Simulation summary

orthorhombic RbCuO (#63)
functional: rev-vdW-DF2
magnetization M: 0.00 μB per atom

rhombohedral GeBiAt (#166)
functional: rev-vdW-DF2
magnetization M: 0.00 μB per atom

LiScAu2 (Fm-3m)
functional: r2SCAN meta-GGA
magnetization M: 0.00 μB per atom

K2Zn(CO3)2 (R-3m)
functional: r2SCAN meta-GGA
magnetization M: 0.00 μB per atom

tetragonal RbCuSe (#129)
functional: r2SCAN+rVV10
magnetization M: 0.00 μB per atom

monoclinic AlTiO3(OH) (#6)
functional: r2SCAN meta-GGA
magnetization M: 0.00 μB per atom

rhombohedral ScInBr6 (#146)
functional: r2SCAN+rVV10
magnetization M: 0.00 μB per atom

monoclinic Sr2ZrTeO6 (#12)
functional: r2SCAN meta-GGA
magnetization M: 0.00 μB per atom

orthorhombic CaCl2 (#58)
functional: HSE06 hybrid DFT
magnetization M: 0.00 μB per atom

NaLi2GaF6 (R3)
functional: r2SCAN meta-GGA
magnetization M: 0.00 μB per atom

monoclinic LiIn2Te3I (#8)
functional: r2SCAN+rVV10
magnetization M: 0.00 μB per atom

RhAs (Pnma)
functional: r2SCAN meta-GGA
magnetization M: 0.00 μB per atom

monoclinic Tl2FeGaSe4 (#8)
functional: r2SCAN+rVV10
magnetization M: 0.00 μB per atom

rhombohedral NaGeCl3 (#161)
functional: r2SCAN meta-GGA
magnetization M: 0.00 μB per atom

hexagonal HgB4N4 (#187)
functional: optB86b-vdW
magnetization M: 0.00 μB per atom

monoclinic CsCdSbSe3 (#9)
functional: r2SCAN+rVV10
magnetization M: 0.00 μB per atom